Computed values

Sc5ZrRu6 [C2/m], Ti substituting for Sc (site 3 of 3), 1 in 10; r²SCAN; near-Fermi-level density of states (DOS, window half-width ≈ 0.4 eV) 0.704 states/eV per atom
PdY4S2 [Cmcm]; r²SCAN+SOC; near-Fermi-level density of states (DOS, window half-width ≈ 0.4 eV) 0.583 states/eV per atom
Pt3TiTe8 [P-3m1]; r²SCAN+D3(BJ); near-Fermi-level density of states (DOS, window half-width ≈ 0.4 eV) 0.472 states/eV per atom
GaNi4Zr [F-43m], neutral Ga vacancy defect, cell size N_atoms = 24; HSE06; near-Fermi-level density of states (DOS, window half-width ≈ 0.4 eV) 0.560 states/eV per atom
GaPt9V2 [P4/mmm]; WC; near-Fermi-level density of states (DOS, window half-width ≈ 0.4 eV) 0.844 states/eV per atom; DOS spin polarization near EF 52.18 %; largest on-site spin moment 1.235 μB
NiMgP [P63/mmc], B at the P position, substituted fraction x = 1/8; HISS; near-Fermi-level density of states (DOS, window half-width ≈ 0.4 eV) 0.349 states/eV per atom
Ca2MgPd3As4 [P-4m2]; PBEsol; near-Fermi-level density of states (DOS, window half-width ≈ 0.4 eV) 0.363 states/eV per atom
Sc2C [P-3m1], Sb substituting for Sc, 1 in 18; PBEsol; near-Fermi-level density of states (DOS, window half-width ≈ 0.4 eV) 0.784 states/eV per atom
In4PtIrSc2 [Amm2], neutral Sc vacancy defect (next to 2 Ir), cell size N_atoms = 24; rMS-RPBEl; near-Fermi-level density of states (DOS, window half-width ≈ 0.4 eV) 0.487 states/eV per atom
Al7Zn2 [P-31m]; LDA (remark: doubtful); near-Fermi-level density of states (DOS, window half-width ≈ 0.4 eV) 0.330 states/eV per atom
Ti2MnPt2PdAl2 [P-4m2]; PBEsol; near-Fermi-level density of states (DOS, window half-width ≈ 0.4 eV) 0.545 states/eV per atom
Al3VZr2 [R-3m], neutral vanadium vacancy defect, cell size N_atoms = 24; HSE06; near-Fermi-level density of states (DOS, window half-width ≈ 0.4 eV) 0.580 states/eV per atom